According to BEEF-vdW, Ba1 Pd1 Sn3 (space group I4mm) has a density of states within about 0.2 eV of the Fermi level of 0.361 states/eV per atom.
At the WC level, a Pt2 Sc3 Sn3(10-10) slab (space group P-62m) (12.8 Å film) shows a density of states within about 0.2 eV of the Fermi level of 0.525 states/eV per atom.
According to DFT (r2SCAN), a (110) surface slab of Nb1 Si1 Ta1 (about 9 Å thick ({112} on the underlying tetragonal axes), with Zr for the outermost Ta) has a density of states within about 0.2 eV of the Fermi level of 0.747 states/eV per atom.
At the DFT (PBEsol) level, a Ge1 Sc1 Zr1(001) slab (space group P4/nmm) (22.5 Å film) shows a density of states within about 0.2 eV of the Fermi level of 0.751 states/eV per atom.
According to DFT (PBEsol), a (10-10) film of Sc3RhNi2Sn3 (about 13 Å thick (on the ordered crystal's own axes), with Ti for the outermost Sc) has a density of states within about 0.2 eV of the Fermi level of 0.665 states/eV per atom, a spin polarisation near the Fermi level of 4.90 % and a largest spin moment on one atom of 0.480 μB.
According to DFT (PBEsol), Rh2 Ta1 Zn1 (space group I4/mmm) has a density of states within about 0.2 eV of the Fermi level of 0.317 states/eV per atom, a mean Fermi velocity of 6.393 10⁵ m/s, a shear modulus (Hill average) of 90.59 GPa, a Young's modulus (Hill average) of 241.7 GPa, an elastic constant C11 of 309.4 GPa and an elastic constant C12 of 190.6 GPa.
According to DFT (PBEsol), an Al1 Ca1 Zn1(100) slab (space group Imm2) (6.8 Å film) has a density of states within about 0.2 eV of the Fermi level of 0.701 states/eV per atom.
According to DFT (r2SCAN), the (0001) surface of NbRu3 (space group P63/mmc) (6.5 Å film) has a density of states within about 0.2 eV of the Fermi level of 1.092 states/eV per atom.
According to r2SCAN+SOC, a Mg2 Pd8 Pt3(010) slab (space group P-1) (17.7 Å film) has a density of states within about 0.2 eV of the Fermi level of 1.151 states/eV per atom.
At the HSE12s level, a Cu2 Sn1 Zr1(10-10) slab (space group P63/mmc) (7.4 Å film) shows a density of states within about 0.2 eV of the Fermi level of 0.385 states/eV per atom.
At the DFT (r2SCAN) level, an O2 Sn1 V1(11-20) slab (space group R-3m) (6.1 Å film) (remark: doubtful) shows a density of states within about 0.2 eV of the Fermi level of 0.320 states/eV per atom, a spin polarisation near the Fermi level of 69.44 % and a largest spin moment on one atom of 1.929 μB.
According to hybrid DFT (HSE06), the (100) surface of SrCuNiP2 (space group I-4m2) (10.0 Å film) has a density of states within about 0.2 eV of the Fermi level of 0.240 states/eV per atom.
At the hybrid DFT (HSE06) level, the (10-10) surface of Mg3Y3Pt2Al (space group P-62m) (12.9 Å film) (remark: doubtful) shows a density of states within about 0.2 eV of the Fermi level of 0.603 states/eV per atom.
According to optPBE-vdW, a Mo5 Pt4(110) slab (space group I4/mmm) (11.8 Å film) has a density of states within about 0.2 eV of the Fermi level of 1.052 states/eV per atom.
At the hybrid DFT (HSE06) level, the (100) surface of LaNiRuGe2 (space group I-4m2) (8.1 Å film) (remark: doubtful: the cells may differ in a second way, such as a distortion that only some of them made, so their differences needn't come from the stated change) shows a density of states within about 0.2 eV of the Fermi level of 0.292 states/eV per atom.
At the rMS-RPBEl level, an Au1 Pd1 Sn2 Sr1(100) slab (space group P4/nmm) (9.3 Å film) shows a density of states within about 0.2 eV of the Fermi level of 0.543 states/eV per atom.
According to DFT (r2SCAN), a (100) surface slab of Co3 W1 (about 8 Å thick ({0001} on the underlying hexagonal axes), with Cu for the outermost Co) has a density of states within about 0.2 eV of the Fermi level of 0.775 states/eV per atom.
According to WC, the (100) surface of SrAu2Al2 (space group P4/nmm) (6.7 Å film) (remark: doubtful) has a density of states within about 0.2 eV of the Fermi level of 0.486 states/eV per atom.
At the DFT (r2SCAN) level, a B2 Fe1 Mn1(010) slab (space group Amm2) (5.8 Å film) shows a density of states within about 0.2 eV of the Fermi level of 0.385 states/eV per atom, a spin polarisation near the Fermi level of -7.63 % and a largest spin moment on one atom of 3.348 μB.
According to DFT-LDA, a Ge2 Mn1 V1 Zr2(001) slab (space group P-4m2) (21.2 Å film) has a density of states within about 0.2 eV of the Fermi level of 0.931 states/eV per atom, a spin polarisation near the Fermi level of -0.53 % and a largest spin moment on one atom of 1.544 μB.
According to DFT (r2SCAN), a Co1 Ta5(100) slab (space group C2/m) (19.2 Å film) (remark: doubtful: the cells may be in different spin or electronic states, so their differences needn't come from the stated change) has a density of states within about 0.2 eV of the Fermi level of 0.897 states/eV per atom.
According to rVV10, a Hf3 Si1(110) slab (space group I-4) (7.6 Å film) has a density of states within about 0.2 eV of the Fermi level of 1.061 states/eV per atom.
According to DFT (r2SCAN), the (100) surface of LaPdGa2Si (space group Imm2) (8.4 Å film) has a density of states within about 0.2 eV of the Fermi level of 0.450 states/eV per atom.
At the DFT (PBEsol) level, a Pd1 Ti2 Zn1(100) slab (space group I4/mmm) (5.8 Å film) shows a density of states within about 0.2 eV of the Fermi level of 1.284 states/eV per atom.